DFT results

| crystal | space group | method | K0 [GPa] |
|---|---|---|---|
| Ag2CaZn2 | I4/mmm | DFT (PBEsol) | 68 |
| Au3V | P4/nmm | DFT (PBEsol) | 178 |
| PTa2 | P-62m | DFT (PBEsol) | 240 |
| CsLiO4S | F-43m | DFT (PBEsol) | 41 |